Calculated properties

formula, space group, method, formation energy [eV/atom]
Mg2Zn16Ga, R3m, r2SCAN, -0.01